Compound  Symmetry  System  Theory  Remark  ΔE_sub [eV]
ramsdellite TiO2  -  Te replacing Ti (Te_{Ti}), 1 out of 16  vdW-DF3-opt2  doubtful: it includes the strain energy of another functional's geometry  7.6
ZrSn2S6  P-31m  I replacing S (I_{S}), 1 out of 18  rVV10  -  -0.3
Rh3Pd  P4/mmm  Ir replacing Rh (Ir_{Rh}) (next to 12 Rh), 1 out of 24  LDA  doubtful: it includes the strain energy of another functional's geometry  -0.2
NbSnPtS6  P3m1  Cr replacing Pt (Cr_{Pt}), 1 out of 4  MACE-MPA-0 (machine-learned potential)  doubtful: it includes the strain energy of another functional's geometry  0.0
Hf4C2SbTe  P-6m2  N replacing C (N_{C}), 1 out of 8  HSE06  -  -0.8
TiIr6Rh  Fm-3m  Au replacing Rh (Au_{Rh}), 1 out of 4  PBEsol  -  1.6
SnGeSi6  Pmm2  C replacing Ge (C_{Ge}), 1 out of 4  PET-MAD-S 1.6 (machine-learned potential)  -  1.7
La8Ge3Se5  R-3m  Cl substituting for Se (site 1 of 3), 1 in 10  r2SCAN+D3(BJ)  doubtful: it includes the strain energy of another functional's geometry  0.5
Rh2Ni2AsP  P4mm  Cu replacing Rh (Cu_{Rh}) (next to 1 P), 1 out of 8  HSE06  -  2.2
Ba2Cu2Cd2S5  C2/m  Ag substituting for Cu, 1 in 6  HSE06  doubtful: it includes the strain energy of another functional's geometry  0.3
chalcopyrite AgGaSe2  -  Hg replacing Ag (Hg_{Ag}), 1 out of 10  PET-MAD-S 1.6+D3(BJ) (machine-learned potential)  -  0.4
La3Zn8In3  C2/m  Mg replacing In (Mg_{In}) (8-fold site), 1 out of 6  MACE-MPA-0 (machine-learned potential)  -  0.2
Ba2MgAg3Sn4  C222  Bi substituting for Sn (site 1 of 3), 1 in 12  rVV10  doubtful: it includes the strain energy of another functional's geometry  0.0
Ga4AlP3Sb2  Cm  In substituting for Ga (site 2 of 4), 1 in 12  HSE06  doubtful: it includes the strain energy of another functional's geometry  0.4
Co2Al5  P6_3/mmc  Ge replacing Al (Ge_{Al}) (next to 10 Al and 3 Co), 1 out of 20  HSE06  -  0.8
La5Ir2Sn  Fmmm  Bi substituting for Sn, 1 in 4  HSE06  -  -0.5
Ca2Bi2O7  Imma  Zr replacing Bi (Zr_{Bi}) (site 1 of 2), 1 out of 8  MACE-MPA-0 (machine-learned potential)  -  -6.1
Ga5AlSb6  Pmm2  Zn substituting for Ga (site 2 of 3), 1 in 10  PET-OMat-S (machine-learned potential)  -  0.3
SrO6Cl2  Fdd2  S replacing Cl (S_{Cl}), 1 out of 8  r2SCAN  -  -4.1
Mo6CdS8  R-3  O replacing S (O_{S}) (next to 1 Cd and 3 Mo), 1 out of 16  r2SCAN+D3(BJ)  -  -0.8
Ca5Ge3H  Fmmm  Bi substituting for Ge (9-fold site), 1 in 12  HSE06  -  -0.7
B2 CoAl  Pm-3m  V substituting for Co, 1 in 16  r2SCAN  doubtful: the cells may be in different spin or electronic states, so their differences needn't come from the stated change  1.0
γ-CuTi-type TiAg  -  vanadium replacing Ti, 1 out of 16  HSE06  -  0.8
Sc3NO3  P21/m  F substituting for O (site 3 of 3), 1 in 12  PBEsol  doubtful  0.5
Ti2Ir3Rh3  P-6m2  Mn substituting for Ti (site 2 of 2), 1 in 6  r2SCAN+rVV10  -  1.9
BaNbO3  P6_3/mmc  vanadium replacing Nb, 1 out of 8  r2SCAN+D3(BJ)  -  -0.3
15R-SiC  -  Mg replacing Si (Mg_{Si}) (site 4 of 5), 1 out of 35  r2SCAN  -  4.5
HfSeTe  P3m1  Br replacing Se (Br_{Se}) (site 1 of 4), 1 out of 16  LDA  doubtful: it includes the strain energy of another functional's geometry  -0.3
Hf2VC3  I4/mmm  P replacing C (P_{C}) (next to 2 Hf and 4 V), 1 out of 15  HSE06  -  -1.1
Mg3Sn2ZnO6  Pm  F replacing O (F_{O}) (next to 1 Mg and 3 Sn), 1 out of 24  SevenNet-l3i5+D3(BJ) (machine-learned potential)  -  -0.5
Ga2AlAsSb2  P2  P replacing Sb (P_{Sb}) (site 3 of 3), 1 out of 8  mBEEF  doubtful: it includes the strain energy of another functional's geometry  -0.4
Ni3Ti-type TiPt3  -  Cu replacing Ti (Cu_{Ti}) (site 2 of 2), 1 out of 8  r2SCAN  -  2.8